Calculated properties

G0W0@ωB97X-D3(BJ)//ωB97X-D3(BJ) gives gaseous SeHPh (name: hydrido(phenyl)selenium) an electron binding energy of occupied level 1, numbered downward from the highest with degenerate levels taken together of 8.2 eV, an electron binding energy of occupied level 2, numbered downward from the highest with degenerate levels taken together of 9.4 eV, an electron binding energy of occupied level 3, numbered downward from the highest with degenerate levels taken together of 10.4 eV, an electron binding energy of occupied level 4, numbered downward from the highest with degenerate levels taken together of 11.5 eV, an electron binding energy of occupied level 5, numbered downward from the highest with degenerate levels taken together of 12.5 eV and an electron binding energy of occupied level 6, numbered downward from the highest with degenerate levels taken together of 13.0 eV.

r2SCAN-D4/SMD//B3LYP-D4 gives the aqueous cleavage of the Al-Sb bond of AlCl2(H2O)-SbH2 (a cluster model of AlSb) by HBr (3 further explicit waters, etchant at 1 mol/L, its parts already together, direct path with no adduct) (remark: this method missed its lab check; the change with temperature is unreliable; the metal has fewer neighbors than in many solids, so may react far more easily than its film; the metal may hold too few waters; ωB97M-V's barriers on metals are below measured ones) a lg(k/s⁻¹) per bond from Eyring theory at 80 °C and c(preassociated etchant) = 1 mol/L of 4.7.

HSE06 ΔSCF gives a Ga atom (bonded to 3 O at 1.83 to 1.90 Å and 1 N at 1.91 Å; bonded to the added N; 0.4 Å into the amorphous In3GaZn2O8 from the interface) at an O vacancy with added NH (charge 0; 1.1 Å into the amorphous In3GaZn2O8 from the interface) in a stack of amorphous Al2O3 on amorphous In3GaZn2O8 (remark: atoms' shifts narrowly missed their lab check; one small model of the interface) a defect-induced shift in the Ga 2p binding energy of the same atom of -0.27 eV.

PBEsol on HSE06 geometries gives Al on Ga's site next to Zn on Ga's site in beta-Ga2O3 (C2/m) (charge +1, spin 1, on the Ga site with 4 O at a mean 1.84 Å and the Ga site with 6 O at a mean 2.00 Å, about C1 symmetry) a total spin population on the Al atoms of 0.00 electrons, a total spin population on the Ga atoms of -0.03 electrons, a total spin population on the O atoms of 2.00 electrons and a total spin population on the Zn atoms of 0.03 electrons.

r²SCAN predicts that Os on the Ti site in tetragonal SrTiO3 (I4/mcm) (net spin 0 μB at charge +4 and 1 μB at charge +3) (remark: depends on the cell's size; may include a distortion of the host itself; this method missed its lab check) has an E(+4/+3) - E_VBM of 0.44 eV and an E_CBM - E(+4/+3) of 1.86 eV.

HSE06-D3(BJ)//r2SCAN+rVV10 gives the etch step (*Ge)2(*GeH)Ge• + NF3(g) → (*Ge)2(*GeH)GeF + NF2(g) (the dangling bond taking F from NF3) on germanium (100) surface in the 2×1 reconstruction with one hydrogen atom at each end of every dimer (1.28 nm² cell) (remark: this method missed its lab check on barriers; semilocal DFT tends to lower or remove radicals' barriers) an activation energy from the adsorbed state of 0.33 eV, a transition-state energy relative to the separated reactants of 0.20 eV, a reverse activation energy relative to the adsorbed products of 2.60 eV and an effective barrier (largest energy rise from an earlier to a later state along the pathway, including desorption) of 0.33 eV.

TASK gives H_i near the SiO2/4H-SiC(11-20) interface (4.3 Å into the amorphous SiO2 from interface 1, bonded to 1 O at charge +1, bonded to 1 Si at charge -1) (remark: one site in one model; a metastable level in HSE06; its rebonding leaves an atom further out short of a bond; the H stays a proton, with its electrons on the stack's own atoms; the same calculation in HSE06 missed its lab check) an E(0/-1) − EV in terms of the 4H-SiC valence band edge of 1.61 eV.

HSE gives Ta on Ga's site in zinc-blende GaAs (F-43m) (net spin 1 μB at charge +1 and 2 μB at charge 0) (remark: such values missed their lab check) a PL FWHM (0 K, electron capture, initial charge +1) of 0.11 eV and a full width at half maximum of the emission band at 0 K for hole capture at charge 0 of 0.11 eV.

HSE06 on r2SCAN geometries predicts that an H atom (of a hydroxyl; nearest O at 0.985 and 1.84 Å; its O has In at 2.13 Å (which has 6 O), In at 2.16 Å (6 O)) at interstitial H (charge +1; as a hydroxyl; nearest metals In at 2.5 Å, In at 2.6 Å, In at 2.7 Å, In at 2.7 Å and Ga at 3.2 Å) in amorphous InGaO_x (In/Ga = 2/1) (remark: such values missed their lab check, which had only other elements; a learned potential made the glass) has an electric quadrupole coupling constant C_Q of the ²H nucleus of 0.234 MHz and an asymmetry parameter η of the electric field gradient tensor of 0.05.

HSE06 on r2SCAN+rVV10 geometries gives antipolar orthorhombic (Pbca) HfO2 with La on 3.12% of the cation sites and H on 1.56% of the anion sites (stress-free, one quasi-random Hf31LaO63H cell) (remark: not checked against measurements) a calculated Eg (counting any defect levels) of 5.82 eV.

PBEsol on rescaled r2SCAN geometries predicts that a P interstitial defect in cubic Pd (Fm-3m) (under 1 bar each of PH3 and H2, if no compound forms) (remark: not checked against measurements; run without spin, though r2SCAN would give the crystal moments; beyond the dilute limit, so only a formal value) has a log10 of the phosphorus solubility (atoms per host atom) at 100 °C of 16.4, a log10 of the phosphorus solubility (atoms per host atom) at 400 °C of 9.3 and a log10 of the phosphorus solubility (atoms per host atom) at 800 °C of 6.1.

rev-vdW-DF2 gives a ZrS2 monolayer on a polar CuGaP2Se6 monolayer (√3×√3 on 1×1 cells, rotated by 30°, the polar layer strained to fit, as the polar layer's dipole switches from away from ZrS2 to toward it) (remark: not checked against measurements; sensitive to the choice of valence shells) a change in total energy per unit area of -0.75 meV/Å^2.

GGA-PBEsol gives the band of the Si-O stretch of O bonded to Mo and Si (the lower in wavenumber of 2 such; one mode per cell) at the reacting site before the step O-H* + (O)2MoCl3* → (O)3MoCl2* + HCl (earlier: MoCl5 binds at O-H and loses Cl as HCl, then the grafted group loses Cl as HCl to another O-H) on a-SiO2 (4.1 OH/nm²) (1.5 nm² cell) (remark: one small patch, and a learned potential made the glass) an average length of the bonds undergoing the stretching vibration of 1.662 angstrom.

r2SCAN molecular dynamics gives one impact of a neutral 5 eV F atom on bromine-terminated silicon (100) in the 2×1 reconstruction (one Br at each end of every dimer) (incident along the normal, aimed at a point 0.1 Å from the highest Si atom, on a line that passes 0.77 Å from Br 2.1 Å above the top and 0.10 Å from Si at the top, slab at 0 K, at the moment of the greatest force on the projectile) (remark: one trajectory, not a mean) a force on the incident particle of 17.9 eV/Å, a projectile–Br nearest-neighbor distance of 1.49 angstrom, a depth of the projectile relative to the highest host atom (positive below, negative above) of -3.28 angstrom and an Ek(projectile) of 1.86 eV.

collision-limit rate theory on r2SCAN-D4//ωB97X-D3(BJ) gives the gas-phase protolysis IrCl(CO)3 + CH3CH(CH3)OH → Ir(CH3CH(CH3)O)(CO)3 + HCl (remark: the same calculation in ωB97M-V missed its lab check on rates; no saddle was found, and the real rate may be far lower) a base-10 logarithm of an upper limit to the limiting high-pressure rate constant k∞ in cm³ molecule⁻¹ s⁻¹ at 100 °C of -21.6, a base-10 logarithm of an upper limit to the limiting high-pressure rate constant k∞ in cm³ molecule⁻¹ s⁻¹ at 200 °C of -19.4, a base-10 logarithm of an upper limit to the limiting high-pressure rate constant k∞ in cm³ molecule⁻¹ s⁻¹ at 300 °C of -17.9 and a base-10 logarithm of an upper limit to the limiting high-pressure rate constant k∞ in cm³ molecule⁻¹ s⁻¹ at 400 °C of -16.9.

r²SCAN predicts that In on Hf's site near the interface of amorphous HfO2 on amorphous In3GaZn2O8 (0.0 Å into the amorphous In3GaZn2O8 from interface 1, at a site bonded to 6 O) (remark: one site in one model; a metastable level in HSE06; the glass itself may hold the carrier; involves a charge at which the stack's own anions bond to each other; the same calculation in HSE06 missed its lab check) has a thermodynamic transition level ε(+1/0) relative to the valence band maximum of amorphous In3GaZn2O8 of 0.46 eV.